Calculated properties

HSE06 run on β-Si3N4, Fe(i), charge -2, spin 1, about Cs symmetry, nucleus: N with 4 Si at 1.80 to 1.89 Å, 2.78 Å from the atom with the most spin finished: ¹⁴N principal hyperfine coupling constant (smallest in magnitude) = -4.26 MHz, ¹⁴N principal hyperfine coupling constant (middle by magnitude) = -5.78 MHz, ¹⁴N HFC tensor principal value of greatest magnitude = -7.74 MHz, core spin-polarisation contribution to the ¹⁴N Fermi contact term = 2.23 MHz